- In6GaSn2 (C2/m), (100) surface, 6.2 Å film: DFT-HSE06 work function 4.2 eV
- Sr2CuFeO3S (P4/nmm), Y substituting for Sr (9-fold site), 25% Y: DFT-r2SCAN density of states within about 0.4 eV of the Fermi level 0.175 states/eV per atom, spin polarisation near the Fermi level -69.36 %, net spin moment of the cell 8.629 μB, largest spin moment on one atom 3.595 μB
- silver nickelate (AgNiO$_2$), film with its surfaces parallel to the (100) planes, ~10 Å thick, indexed on the ordered crystal's axes, outermost O replaced by Se: HISS (remark: doubtful: this k-mesh is coarse for a metal) work function 5.0 eV
- Co1 Fe1 (Pm-3m), (110) slab, slab thickness = 4.0 Å: HSE12s (remark: doubtful) work function 4.7 eV
- Au5 Ga2 Zn2 (C2/m), (110) slab, slab thickness = 7.8 Å: DFT-PBEsol density of states within about 0.2 eV of the Fermi level 0.324 states/eV per atom
- Au1 Ca1 O6 Pt2 (C2/m), S$_\text{O}$ (3-fold site), substitution level 1/18: DFT-HSE06 (remark: doubtful: it includes the strain energy of another functional's geometry) substitution energy 1.2 eV
- CsAcS2 (R3m), (11-20) surface, 4.4 Å film: mBEEF electron affinity 1.8 eV
- Ag3 Ca2 Sc1 (P4/mmm): DFT (LDA) density of states within about 0.4 eV of the Fermi level 0.754 states/eV per atom
- Zr4MgTi11Ru8 (I4mm): r²SCAN+SOC density of states within about 0.4 eV of the Fermi level 0.699 states/eV per atom
- natisite-type Na$_2$TiGeO$_5$: DFT-r2SCAN theoretical widest gap near the Fermi level 3.862 eV, theoretical gap between filled and empty levels 3.862 eV
- CsRbZn2P2 (P-3m1), (11-20) surface, 10.2 Å film: DFT-PBEsol ionization energy 3.4 eV
- C5 Mo2 Si2 Ta1 (P3m1), neutral Li$_\text{i}$, supercell size: 40 atoms: DFT-r2SCAN density of states within about 0.4 eV of the Fermi level 0.442 states/eV per atom
- Al4 Sc1 Ti2 (I4/mmm), W$_\text{Ti}$, substitution level 1/8: PET-MAD-S 1.6 (machine-learned potential) substitution energy 0.4 eV
- Y2Ni3ZnGe4 (P-4m2): DFT-HSE06 density of states within about 0.4 eV of the Fermi level 0.296 states/eV per atom
- Ag1 Al6 Cu3 (P3m1), Pb$_\text{Al}$ (site 2 of 6), substitution level 1/18: DFT-PBEsol substitution energy 1.2 eV
- Pd3 V1, film with its surfaces parallel to the (111) planes, around 11 angstroms thick, outermost palladium swapped out for nickel: DFT-r2SCAN (remark: doubtful: the cell isn't fully relaxed) net magnetic moment 0.2 μB/atom
- Hf2Ta2CN3 (P-3m1): HISS theoretical band gap 0.0 eV
- Cs4 H1 I1 Te1 (I4mm), (100) slab, slab thickness = 14.1 Å: WC (remark: doubtful: it includes the strain energy of another functional's geometry) surface energy 0.2 J/m2
- Ag1 Au1 Hf1 (P4/nmm), (100) slab, slab thickness = 10.3 Å: DFT-HSE06 (remark: doubtful) density of states within about 0.2 eV of the Fermi level 0.384 states/eV per atom
- ruthenium monoboride (RuB) (P6$_3$/mmc), (10-10) slab, slab thickness = 12.3 Å: DFT-PBEsol surface energy 2.4 J/m2
- Co2 Ir2 Ru1 (P-3m1): OFR2 (remark: doubtful: it includes the strain energy of another functional's geometry) formation energy 0.0 eV/atom
- Ga3Al2As5 (I-4m2), Ge substituting for Ga (site 2 of 2), 1 in 9: AM05 (remark: doubtful: it includes the strain energy of another functional's geometry) substitution energy 1.4 eV
- titanium disilicide (TiSi$_2$) (P2$_1$/m): DFT-r2SCAN lattice constant a 3.528 Å, lattice constant b 3.563 Å, lattice constant c 6.984 Å, density 4.066 g/cm³, mean distance to the nearest neighbour 2.489 Å, mean distance from Si to its 8 nearest neighbours 2.585 Å; vs measured: TiSi2 (Fddd): density 4.043 g/cm³
- Ag1 Co3 Ni2 (P-6m2), (11-20) slab, slab thickness = 6.4 Å: HISS (remark: doubtful: it includes the strain energy of another functional's geometry) surface energy 0.9 J/m2